Relaxed structures from a DFT study of these cases:
- a Si dangling bond (backed by two Si and one O) with added H near the interface of Al2O3/SiO2 on Si(001)
- a Si dangling bond (backed by two Si and one O) near the interface of Al2O3/SiO2 on Si(001)

They can include metastable forms and reference structures, such as a clean host or a free molecule. Learned potentials proposed many of the starting structures, and made any amorphous part.

A periodic cell (Al42H5O119Si118, net moment 1 μB), relaxed in r2SCAN:
284
Lattice="10.8885 0 0 0 10.8885 0 -0.3053 0.1939 35.7492" pbc="T T T"
Si 7.091 7.091 0.079
Si 1.053 6.575 0.27
Si 6.609 1.145 0.426
Si 9.246 9.387 0.389
Si 3.603 3.56 0.519
Si 9.832 4.279 0.522
Si 1.996 1.799 0.614
Si 4.312 9.947 0.552
Si 5.479 8.159 1.523
Si 2.688 5.439 1.59
Si 8.167 5.532 1.595
Si -0.005 8.216 1.629
Si 5.443 2.737 1.724
Si 8.147 0.012 1.772
Si 0.149 2.732 1.76
Si 2.869 0.148 2.01
Si 4.108 6.808 2.91
Si 9.583 1.383 3.039
Si 6.831 4.161 2.991
Si 9.531 6.857 3.04
Si 1.368 9.56 3.041
Si 1.415 4.152 3.132
Si 6.794 9.494 3.06
Si 4.232 1.466 3.303
Si 2.755 8.156 4.33
Si 0.023 0.029 4.424
Si 8.209 2.779 4.364
Si -0.003 5.49 4.43
Si 5.459 5.502 4.37
Si 8.186 8.198 4.432
Si 2.784 2.828 4.521
Si 5.543 10.871 4.508
Si 4.066 9.545 5.736
Si 1.374 1.421 5.784
Si 6.909 1.394 5.789
Si 9.529 4.127 5.789
Si 4.152 4.17 5.829
Si 1.405 6.836 5.758
Si 6.805 6.855 5.772
Si 9.562 9.561 5.788
Si 2.739 0.038 7.112
Si 5.518 2.752 7.125
Si 8.169 5.5 7.142
Si 0.053 8.197 7.122
Si 8.25 0.046 7.168
Si 0.025 2.772 7.157
Si 2.755 5.495 7.162
Si 5.407 8.262 7.259
H 4.432 9.367 7.972
Si 4.149 1.375 8.465
Si 9.604 1.382 8.536
Si 1.412 4.118 8.531
Si 6.845 4.115 8.502
Si 9.591 6.829 8.492
Si 1.422 9.538 8.487
Si 4.098 6.801 8.567
Si 6.92 9.563 8.553
Si 8.228 2.776 9.833
Si 2.824 2.751 9.852
Si 5.467 5.438 9.885
Si 0.055 5.499 9.892
Si 2.752 8.192 9.899
Si 8.277 8.182 9.897
Si 0.077 10.87 9.865
Si 5.476 10.891 9.857
Si 6.829 1.425 11.134
Si 1.479 1.34 11.157
Si 9.567 4.127 11.216
Si 6.84 6.822 11.197
Si 4.111 4.131 11.304
Si 1.398 6.873 11.306
Si 4.116 9.53 11.263
Si 9.656 9.512 11.292
Si 8.224 0.086 12.427
Si 0.135 2.735 12.43
Si 5.529 2.743 12.574
Si 8.164 5.476 12.58
Si 5.485 8.141 12.595
Si 2.752 10.894 12.627
Si 2.731 5.515 12.695
Si 0.096 8.173 12.797
Si 9.624 1.43 13.726
Si 6.883 9.625 13.758
Si 4.138 1.403 13.898
Si 1.299 4.077 13.951
Si 6.875 4.072 13.987
Si 9.507 6.721 14.05
Si 4.171 6.822 14.108
Si 1.48 9.619 14.2
Si 8.673 3.05 15.11
Si 8.392 8.508 15.112
Si 5.429 10.805 15.138
Si 2.926 2.938 15.186
Si 10.348 4.845 15.245
Si 10.579 10.821 15.253
Si 5.253 5.095 15.352
O 9.614 9.523 15.43
Si 3.219 8.534 15.454
O 4.032 4.053 15.627
O 4.417 9.616 15.628
H 6.075 0.518 16.332
O 8.29 2.209 16.49
O 2.325 2.345 16.586
H -0.142 5.151 16.649
O 7.693 8.345 16.592
O 10.455 0.666 16.72
O 5.801 5.37 16.858
O 2.949 8.153 17.046
Si 9.197 1.333 17.526
Si 8.081 7.827 18.049
O 7.889 6.243 18.07
Si 2.567 2.37 18.174
O 3.851 10.401 18.241
Si 6.51 5.416 18.295
O 8.334 0.274 18.373
Si 3.269 8.9 18.445
O 9.819 2.44 18.531
O 4.141 2.007 18.554
O 9.578 8.073 18.617
O 2.287 3.829 18.845
O 1.618 1.279 18.89
O 6.942 4.009 18.968
O 7.081 8.648 19.154
O 1.843 9.039 19.231
Si 4.333 0.599 19.322
O 5.678 6.147 19.427
O 4.207 8.268 19.553
Al 7.606 10.355 19.709
O 5.841 0.239 19.904
Si 9.94 2.719 20.092
Al 5.741 7.724 20.07
Si 9.682 8.015 20.247
O 0.087 3.922 20.304
Si 1.705 4.038 20.35
Al 1.531 1.021 20.588
Si 7.059 3.797 20.569
O 9.179 9.539 20.631
O 3.485 0.69 20.755
O 10.541 1.333 20.842
O 8.522 3.077 20.767
Si 1.556 8.776 20.771
O 2.151 5.429 20.943
O 8.916 6.791 20.877
O 0.266 7.867 20.857
O 5.886 2.815 21.04
O 2.145 2.672 21.242
O 7.803 0.456 21.32
Al 6.248 1.185 21.43
O 1.363 10.268 21.493
O 7.151 5.044 21.631
Al 9.495 10.962 21.663
O 6.061 7.976 21.756
O 2.527 8.16 21.934
Al 8.801 5.623 22.149
Al 3.55 1.926 22.232
Al 2.85 6.392 22.169
O 4.472 5.832 22.5
O 5.146 1.157 22.796
O 9.859 4.518 22.886
Al 6.259 5.961 23.04
Al 2.345 9.923 23.055
Al 5.568 8.632 23.252
O 10.02 10.845 23.267
O 2.585 0.823 23.372
O 3.354 3.163 23.547
O 8.064 6.437 23.546
O 4.043 9.542 23.536
O 2.325 5.829 23.776
Al 4.007 4.769 23.923
O 5.877 4.543 24.056
O 6.402 9.997 24.092
O 0.499 2.468 24.244
Al 4.934 11.003 24.177
O 5.8 7.273 24.297
Al 10.108 3.741 24.375
Al 10.19 1.153 24.483
Al 2.201 2.19 24.519
O -0.151 7.53 24.453
O 1.663 9.423 24.615
Al 1.031 6.282 24.838
Al 9.006 7.204 24.791
O 8.955 2.351 24.888
O 8.835 8.943 25.032
Al -0.142 9.271 25.218
O -0.064 4.967 25.421
Al 7.326 9.62 25.549
O -0.108 0.162 25.737
O 4.096 4.721 25.702
Al 3.137 9.391 25.676
Al 5.934 4.254 25.791
O 4.162 10.95 25.757
O 3.752 7.767 25.917
O 5.78 2.315 25.968
Al 5.395 7.197 26.02
Al 7.635 2.13 26.206
O 2.666 2.182 26.225
O 7.698 0.236 26.316
O 7.618 3.931 26.361
O 1.481 6.562 26.528
O 8.858 6.748 26.518
O 6.235 8.669 26.632
O 6.287 5.849 26.723
Al 4.329 1.716 26.83
O -0.149 9.065 27.038
Al 0.277 5.352 27.208
Al 3.33 4.697 27.251
Al 7.983 5.385 27.317
O 2.494 9.214 27.332
Al 2.623 7.448 27.543
Al 0.179 10.982 27.473
O 1.648 4.227 27.567
O -0.062 2.072 27.702
Al 9.604 7.931 27.733
O 9.652 4.518 27.821
Al 1.659 2.416 27.88
O 8.1 1.914 27.958
O 4.192 3.321 27.995
O 3.901 6.208 27.962
O 1.77 0.581 28.077
Al 8.122 10.971 28.064
O 8.185 8.899 28.245
O 4.37 0.711 28.414
Al 9.464 2.864 28.43
Al 6.405 8.755 28.438
O 10.573 6.622 28.499
Al 3.041 10.36 28.5
O 9.778 10.85 28.712
O 4.644 9.032 28.891
O 6.677 10.717 29.01
O 8.083 5.754 29.331
O 6.031 7.123 29.422
O 2.313 7.242 29.415
Si 5.478 0.704 29.718
O 2.267 2.724 29.688
Al 9.9 5.296 29.668
Al 4.129 6.724 29.689
Al 4.045 3.267 29.769
O 9.354 3.548 30.053
O 5.37 2.212 30.231
O 0.802 4.835 30.24
O 2.838 9.885 30.207
O 4.099 5.015 30.438
Si 9.948 10.75 30.359
Si 7.108 6.464 30.46
Si 4.322 9.239 30.523
O 0.562 0.181 30.688
Al 1.219 6.706 30.732
O 9.684 9.206 30.7
O 8.925 0.914 30.938
Si 1.38 3.436 30.943
O 10.248 6.628 31.006
O 5.151 10.559 30.953
O 4.34 7.813 31.182
O 7.844 7.644 31.28
Al 9.429 2.5 31.476
Al 1.702 10.132 31.509
Si 9.395 7.905 31.578
O 0.261 2.671 31.747
O 6.584 5.579 31.721
O 2.694 3.614 31.946
O 1.184 8.448 31.936
Si 3.369 5.09 31.995
O 2.227 6.16 32.032
O 8.297 2.887 32.666
O 2.602 10.95 32.715
O 4.456 5.331 33.128
O 9.813 8.064 33.135
Si 6.046 5.551 33.289
Si 0.501 8.378 33.45
O 0.63 9.897 33.983
Si 7.731 3.119 34.108
O 6.606 4.277 34.066
Si 2.003 10.781 34.181
O 6.332 6.797 34.304
O 1.133 7.365 34.529
O 7.018 1.84 34.801
H 3.637 3.955 34.842
O 1.566 1.284 34.873
O 8.951 3.607 35.041
H 9.455 10.329 34.977
O 2.999 9.835 35.052
O 7.877 8.463 35.553
O 5.153 0.268 35.711
O 10.546 5.602 35.659

A periodic cell (Al42H5O119Si118, net moment 1 μB), relaxed in r2SCAN:
284
Lattice="10.8885 0 0 0 10.8885 0 -0.3053 0.1939 35.7492" pbc="T T T"
Si 7.107 7.083 0.074
Si 1.069 6.565 0.268
Si 6.624 1.135 0.426
Si 9.262 9.378 0.392
Si 3.619 3.555 0.519
Si 9.848 4.267 0.52
Si 2.013 1.792 0.609
Si 4.329 9.937 0.552
Si 5.502 8.152 1.524
Si 2.705 5.436 1.591
Si 8.18 5.52 1.585
Si 0.016 8.209 1.626
Si 5.456 2.723 1.723
Si 0.163 2.714 1.758
Si 8.161 10.889 1.778
Si 2.885 0.142 2.005
Si 4.128 6.806 2.911
Si 9.598 1.367 3.047
Si 6.846 4.148 2.981
Si 9.538 6.853 3.025
Si 1.388 9.555 3.039
Si 1.429 4.141 3.123
Si 6.805 9.492 3.071
Si 4.245 1.457 3.304
Si 2.791 8.177 4.331
Si 8.224 2.769 4.362
Si -0.003 5.478 4.406
Si 5.473 5.483 4.357
Si 8.208 8.187 4.435
Si 0.04 10.895 4.438
Si 2.798 2.824 4.517
Si 5.541 10.862 4.52
Si 1.443 6.808 5.693
Si 1.399 1.407 5.781
Si 6.93 1.376 5.783
Si 9.55 4.111 5.787
Si 4.177 4.154 5.829
Si 6.819 6.831 5.759
Si 4.108 9.522 5.795
Si 9.582 9.535 5.806
Si 2.76 0.045 7.126
Si 5.538 2.736 7.122
Si 2.769 5.498 7.139
Si 8.167 5.475 7.126
Si 0.041 2.758 7.156
Si 0.15 8.098 7.229
Si 5.479 8.18 7.16
Si 8.252 10.91 7.178
H 1.105 7.086 8.076
Si 4.136 1.407 8.476
Si 9.58 1.4 8.531
Si 1.395 4.15 8.516
Si 6.823 4.131 8.504
Si 9.505 6.829 8.52
Si 4.087 6.861 8.528
Si 1.418 9.611 8.52
Si 6.839 9.568 8.517
Si 2.798 2.784 9.848
Si 8.209 2.795 9.833
Si 0.016 5.515 9.89
Si 5.435 5.476 9.867
Si 2.741 8.234 9.895
Si 8.201 8.213 9.893
Si 0.045 10.911 9.878
Si 5.441 10.909 9.859
Si 6.819 1.43 11.126
Si 1.467 1.365 11.163
Si 9.557 4.13 11.226
Si 6.81 6.829 11.205
Si 4.096 4.155 11.294
Si 1.385 6.887 11.285
Si 4.105 9.541 11.28
Si 9.625 9.521 11.278
Si 8.207 0.095 12.428
Si 0.123 2.745 12.445
Si 5.514 2.757 12.561
Si 8.147 5.483 12.577
Si 5.471 8.152 12.609
Si 2.738 10.913 12.628
Si 2.714 5.532 12.689
Si 0.079 8.185 12.778
Si 9.605 1.438 13.729
Si 6.869 9.639 13.766
Si 4.123 1.424 13.893
Si 1.284 4.097 13.956
Si 6.857 4.082 13.985
Si 9.492 6.734 14.038
Si 4.15 6.834 14.112
Si 1.458 9.634 14.187
Si 8.656 3.062 15.111
Si 8.382 8.517 15.11
Si 5.408 10.822 15.137
Si 2.913 2.955 15.188
Si 10.329 4.863 15.244
Si 10.563 10.831 15.252
Si 5.239 5.109 15.357
Si 3.193 8.55 15.445
O 9.606 9.528 15.436
O 4.017 4.068 15.636
O 4.388 9.636 15.619
H 6.049 0.532 16.336
O 8.28 2.222 16.493
O 2.316 2.352 16.586
H 10.72 5.174 16.648
O 7.687 8.339 16.59
O 10.446 0.677 16.718
O 5.794 5.38 16.862
O 2.918 8.172 17.035
Si 9.189 1.343 17.527
Si 8.079 7.827 18.047
O 7.887 6.242 18.072
Si 2.562 2.375 18.174
O 3.845 10.406 18.238
Si 6.505 5.42 18.299
O 8.328 0.282 18.373
Si 3.253 8.909 18.435
O 9.815 2.449 18.531
O 4.136 2.012 18.553
O 9.575 8.074 18.617
O 2.283 3.833 18.847
O 1.613 1.284 18.89
O 6.934 4.011 18.97
O 7.077 8.653 19.146
O 1.834 9.054 19.233
Si 4.328 0.603 19.32
O 5.681 6.152 19.436
O 4.193 8.258 19.528
Al 7.602 10.358 19.706
O 5.836 0.242 19.9
Si 9.938 2.723 20.092
Al 5.73 7.738 20.06
Si 9.68 8.017 20.247
O 0.086 3.925 20.307
Si 1.704 4.041 20.353
Al 1.527 1.022 20.588
Si 7.055 3.799 20.57
O 9.177 9.541 20.63
O 3.48 0.691 20.753
O 10.537 1.336 20.84
O 8.519 3.082 20.767
Si 1.553 8.781 20.772
O 2.155 5.43 20.948
O 8.916 6.793 20.88
O 0.265 7.869 20.857
O 5.883 2.816 21.044
O 2.142 2.673 21.243
O 7.8 0.459 21.316
Al 6.243 1.184 21.428
O 1.36 10.271 21.498
O 7.15 5.044 21.635
O 6.048 8.025 21.737
Al 9.491 10.965 21.661
O 2.531 8.165 21.931
Al 8.803 5.621 22.147
Al 3.547 1.926 22.232
Al 2.858 6.396 22.169
O 4.48 5.835 22.505
O 5.142 1.153 22.795
O 9.86 4.516 22.886
Al 6.265 5.947 23.052
Al 2.344 9.924 23.057
Al 5.568 8.638 23.249
O 10.013 10.849 23.266
O 2.585 0.823 23.374
O 3.353 3.162 23.547
O 8.066 6.431 23.548
O 4.039 9.541 23.552
O 2.33 5.831 23.776
Al 4.005 4.768 23.925
O 5.877 4.534 24.063
O 6.402 10.001 24.095
O 0.499 2.466 24.245
Al 4.935 11.006 24.182
O 5.809 7.276 24.29
Al 10.11 3.74 24.375
Al 10.189 1.152 24.484
Al 2.201 2.189 24.521
O -0.149 7.526 24.453
O 1.662 9.42 24.615
Al 1.035 6.28 24.838
Al 9.009 7.201 24.791
O 8.956 2.353 24.892
O 8.838 8.941 25.03
Al -0.14 9.267 25.22
O -0.06 4.965 25.421
Al 7.33 9.62 25.547
O -0.108 0.158 25.736
O 4.095 4.716 25.704
Al 3.144 9.386 25.668
Al 5.932 4.249 25.798
O 4.163 10.95 25.762
O 3.757 7.761 25.914
O 5.781 2.309 25.969
Al 5.402 7.198 26.015
Al 7.636 2.126 26.21
O 2.667 2.18 26.227
O 7.705 0.234 26.317
O 7.614 3.927 26.37
O 1.486 6.558 26.527
O 8.86 6.745 26.518
O 6.24 8.668 26.631
O 6.289 5.849 26.72
Al 4.33 1.712 26.831
O -0.145 9.062 27.038
Al 0.28 5.349 27.207
Al 3.331 4.694 27.254
Al 7.985 5.383 27.319
O 2.5 9.21 27.327
Al 2.629 7.445 27.542
Al 0.182 10.978 27.472
O 1.65 4.223 27.568
O -0.059 2.067 27.702
Al 9.607 7.927 27.734
O 9.656 4.515 27.82
Al 1.661 2.412 27.881
O 8.104 1.91 27.961
O 4.197 3.319 27.995
O 3.904 6.204 27.963
O 1.772 0.576 28.077
Al 8.127 10.967 28.066
O 8.189 8.895 28.246
O 4.372 0.708 28.415
Al 9.467 2.861 28.43
Al 6.409 8.751 28.437
O 10.577 6.619 28.498
Al 3.045 10.355 28.496
O 9.783 10.844 28.713
O 4.648 9.027 28.889
O 6.68 10.712 29.009
O 8.088 5.752 29.33
O 6.036 7.12 29.423
O 2.317 7.239 29.414
Si 5.481 0.7 29.718
O 2.271 2.72 29.688
Al 9.906 5.294 29.668
Al 4.133 6.72 29.689
Al 4.049 3.263 29.769
O 9.36 3.547 30.052
O 5.375 2.208 30.23
O 0.808 4.832 30.241
O 2.841 9.88 30.203
O 4.105 5.011 30.438
Si 9.953 10.746 30.36
Si 7.113 6.46 30.46
Si 4.325 9.235 30.521
O 0.567 0.177 30.691
Al 1.226 6.704 30.734
O 9.688 9.203 30.703
O 8.929 0.912 30.936
Si 1.386 3.433 30.943
O 10.254 6.625 31.006
O 5.153 10.555 30.952
O 4.344 7.81 31.181
O 7.85 7.639 31.282
Al 9.435 2.497 31.475
Al 1.708 10.125 31.507
Si 9.401 7.901 31.58
O 0.266 2.669 31.747
O 6.591 5.572 31.72
O 2.701 3.609 31.945
O 1.19 8.441 31.935
Si 3.377 5.085 31.995
O 2.234 6.155 32.032
O 8.299 2.884 32.661
O 2.615 10.936 32.712
O 4.465 5.324 33.128
O 9.821 8.059 33.136
Si 6.055 5.545 33.288
Si 0.51 8.37 33.45
O 0.645 9.887 33.986
Si 7.741 3.114 34.107
O 6.617 4.273 34.069
Si 2.02 10.77 34.18
O 6.343 6.794 34.3
O 1.144 7.354 34.526
O 7.033 1.835 34.803
H 3.655 3.954 34.844
O 1.587 1.275 34.868
O 8.967 3.6 35.033
O 3.018 9.823 35.05
H 9.467 10.327 34.983
O 7.897 8.452 35.551
O 5.172 0.255 35.708
O 10.567 5.587 35.661

A periodic cell (Al42H5O119Si118, net moment 1 μB), relaxed in r2SCAN:
284
Lattice="10.8885 0 0 0 10.8885 0 -0.3053 0.1939 35.7492" pbc="T T T"
Si 7.093 7.093 0.077
Si 1.057 6.576 0.273
Si 6.612 1.143 0.428
Si 9.247 9.386 0.395
Si 3.607 3.562 0.526
Si 9.836 4.282 0.522
Si 1.997 1.803 0.617
Si 4.313 9.948 0.553
Si 5.48 8.161 1.521
Si 2.692 5.443 1.596
Si 8.17 5.534 1.592
Si 0.002 8.217 1.63
Si 5.445 2.731 1.728
Si 8.147 0.01 1.779
Si 0.15 2.735 1.762
Si 2.872 0.153 2.013
Si 4.111 6.816 2.913
Si 9.587 1.384 3.042
Si 6.837 4.156 2.985
Si 9.533 6.863 3.037
Si 1.374 9.559 3.043
Si 1.416 4.154 3.135
Si 6.783 9.498 3.064
Si 4.238 1.465 3.312
Si 2.78 8.184 4.337
Si 0.022 0.024 4.429
Si 8.215 2.78 4.364
Si -0.002 5.49 4.428
Si 5.467 5.497 4.358
Si 8.181 8.196 4.421
Si 2.78 2.826 4.522
Si 5.532 10.869 4.527
Si 1.392 1.4 5.789
Si 6.908 1.402 5.787
Si 9.547 4.113 5.79
Si 4.162 4.164 5.817
Si 6.824 6.832 5.768
Si 1.422 6.891 5.782
Si 4.104 9.52 5.799
Si 9.53 9.573 5.784
H 2.471 7.37 7.043
Si 5.519 2.753 7.127
Si 8.183 5.48 7.137
Si 0.006 8.219 7.123
Si 2.746 10.911 7.135
Si 8.223 0.05 7.173
Si 0.037 2.756 7.156
Si 2.786 5.484 7.186
Si 5.48 8.174 7.164
Si 4.134 1.394 8.472
Si 9.595 1.381 8.535
Si 1.395 4.127 8.537
Si 6.843 4.118 8.505
Si 9.562 6.841 8.496
Si 1.399 9.536 8.489
Si 6.851 9.556 8.518
Si 4.135 6.833 8.565
Si 8.223 2.777 9.831
Si 2.814 2.769 9.86
Si 5.481 5.448 9.897
Si 0.039 5.516 9.893
Si 2.746 8.2 9.89
Si 8.235 8.2 9.887
Si 0.066 10.877 9.869
Si 5.449 10.899 9.855
Si 6.826 1.419 11.125
Si 1.47 1.348 11.159
Si 9.56 4.132 11.216
Si 6.84 6.829 11.212
Si 4.112 4.141 11.305
Si 1.401 6.872 11.302
Si 4.1 9.536 11.268
Si 9.637 9.515 11.283
Si 8.215 0.087 12.429
Si 0.128 2.742 12.432
Si 5.526 2.741 12.567
Si 8.164 5.481 12.586
Si 5.473 8.146 12.597
Si 2.741 10.902 12.631
Si 2.729 5.518 12.699
Si 0.089 8.177 12.785
Si 9.614 1.436 13.724
Si 6.872 9.628 13.761
Si 4.133 1.408 13.897
Si 1.293 4.081 13.953
Si 6.87 4.072 13.984
Si 9.509 6.724 14.052
Si 4.164 6.827 14.112
Si 1.468 9.623 14.196
Si 8.667 3.055 15.113
Si 8.385 8.509 15.11
Si 5.419 10.809 15.14
Si 2.922 2.942 15.186
Si 10.57 10.827 15.249
Si 10.345 4.849 15.251
Si 5.249 5.098 15.352
O 9.603 9.531 15.425
Si 3.206 8.538 15.453
O 4.025 4.06 15.628
O 4.402 9.623 15.627
H 6.064 0.52 16.336
O 8.284 2.212 16.491
O 2.324 2.345 16.586
O 7.691 8.342 16.591
O 10.45 0.669 16.718
H 10.745 5.152 16.654
O 5.803 5.367 16.857
O 2.935 8.157 17.044
Si 9.193 1.334 17.526
Si 8.08 7.827 18.048
O 7.89 6.241 18.07
Si 2.566 2.37 18.174
O 3.848 10.4 18.242
Si 6.51 5.415 18.295
O 8.331 0.274 18.373
Si 3.262 8.901 18.443
O 9.816 2.441 18.531
O 4.14 2.006 18.554
O 9.577 8.073 18.617
O 2.286 3.829 18.846
O 1.617 1.279 18.89
O 6.941 4.008 18.969
O 7.078 8.648 19.151
O 1.839 9.042 19.233
Si 4.331 0.598 19.322
O 5.679 6.147 19.427
O 4.201 8.262 19.546
Al 7.604 10.355 19.709
O 5.839 0.237 19.904
Si 9.939 2.719 20.092
Al 5.737 7.726 20.067
Si 9.68 8.015 20.247
O 0.087 3.921 20.304
Si 1.705 4.038 20.351
Al 1.53 1.02 20.588
Si 7.058 3.796 20.57
O 9.177 9.539 20.632
O 3.482 0.689 20.755
O 10.539 1.332 20.841
O 8.521 3.078 20.768
Si 1.553 8.777 20.773
O 2.151 5.428 20.945
O 8.914 6.791 20.877
O 0.263 7.867 20.859
O 5.885 2.814 21.041
O 2.144 2.671 21.243
O 7.801 0.457 21.319
Al 6.246 1.184 21.43
O 1.361 10.268 21.495
O 7.15 5.043 21.632
Al 9.493 10.962 21.663
O 6.056 7.989 21.75
O 2.527 8.16 21.934
Al 8.8 5.623 22.149
Al 3.548 1.925 22.233
Al 2.851 6.392 22.17
O 4.474 5.832 22.502
O 5.144 1.156 22.797
O 9.858 4.517 22.887
Al 6.259 5.956 23.044
Al 2.344 9.923 23.057
Al 5.567 8.633 23.251
O 10.016 10.846 23.268
O 2.584 0.823 23.373
O 3.352 3.162 23.548
O 8.064 6.436 23.547
O 4.042 9.542 23.539
O 2.326 5.829 23.777
Al 4.005 4.768 23.925
O 5.876 4.54 24.059
O 6.401 9.998 24.093
O 0.498 2.467 24.245
Al 4.933 11.003 24.179
O 5.801 7.274 24.296
Al 10.108 3.741 24.376
Al 10.189 1.153 24.484
Al 2.2 2.189 24.521
O -0.151 7.529 24.454
O 1.663 9.422 24.617
Al 1.032 6.281 24.839
Al 9.006 7.203 24.791
O 8.954 2.352 24.891
O 8.835 8.943 25.032
Al -0.142 9.269 25.22
O -0.064 4.967 25.422
Al 7.326 9.62 25.549
O -0.109 0.161 25.738
O 4.095 4.719 25.704
Al 3.138 9.39 25.677
Al 5.932 4.252 25.794
O 4.161 10.95 25.759
O 3.753 7.765 25.918
O 5.779 2.313 25.97
Al 5.396 7.197 26.019
Al 7.634 2.129 26.209
O 2.665 2.181 26.227
O 7.7 0.236 26.317
O 7.615 3.93 26.365
O 1.482 6.561 26.529
O 8.857 6.747 26.519
O 6.236 8.669 26.632
O 6.286 5.849 26.723
Al 4.328 1.715 26.832
O -0.149 9.064 27.038
Al 0.277 5.351 27.208
Al 3.329 4.696 27.253
Al 7.983 5.384 27.319
O 2.494 9.213 27.333
Al 2.624 7.447 27.545
Al 0.179 10.981 27.474
O 1.648 4.226 27.568
O -0.062 2.07 27.704
Al 9.604 7.929 27.734
O 9.652 4.517 27.822
Al 1.659 2.415 27.882
O 8.101 1.913 27.96
O 4.192 3.32 27.997
O 3.9 6.207 27.964
O 1.77 0.579 28.078
Al 8.123 10.97 28.065
O 8.186 8.898 28.246
O 4.37 0.71 28.416
Al 9.464 2.863 28.432
Al 6.405 8.754 28.438
O 10.574 6.621 28.499
Al 3.041 10.359 28.502
O 9.778 10.848 28.713
O 4.644 9.03 28.892
O 6.677 10.715 29.01
O 8.084 5.755 29.331
O 6.032 7.123 29.423
O 2.314 7.242 29.417
Si 5.478 0.703 29.719
O 2.267 2.723 29.69
Al 9.901 5.296 29.67
Al 4.13 6.722 29.691
Al 4.045 3.266 29.77
O 9.355 3.549 30.054
O 5.37 2.211 30.231
O 0.804 4.835 30.242
O 2.839 9.884 30.209
O 4.1 5.014 30.44
Si 9.949 10.75 30.36
Si 7.109 6.464 30.461
Si 4.323 9.238 30.525
O 0.563 0.181 30.688
Al 1.221 6.707 30.736
O 9.685 9.207 30.704
O 8.925 0.915 30.937
Si 1.381 3.436 30.945
O 10.25 6.629 31.007
O 5.151 10.558 30.954
O 4.341 7.812 31.183
O 7.846 7.643 31.282
Al 9.43 2.501 31.478
Al 1.703 10.133 31.511
Si 9.396 7.905 31.581
O 0.261 2.671 31.748
O 6.585 5.578 31.721
O 2.695 3.612 31.947
O 1.186 8.448 31.939
Si 3.371 5.089 31.997
O 2.229 6.159 32.035
O 8.296 2.886 32.666
O 2.602 10.953 32.716
O 4.459 5.329 33.13
O 9.816 8.062 33.137
Si 6.049 5.552 33.29
Si 0.503 8.378 33.453
O 0.63 9.899 33.983
Si 7.733 3.12 34.11
O 6.611 4.28 34.069
Si 2.003 10.785 34.183
O 6.334 6.801 34.302
O 1.138 7.368 34.532
O 7.021 1.842 34.805
O 1.565 1.287 34.875
H 3.644 3.963 34.85
O 8.956 3.608 35.039
H 9.459 10.333 34.988
O 2.999 9.839 35.054
O 7.879 8.465 35.551
O 5.157 0.265 35.711
O 10.551 5.603 35.659
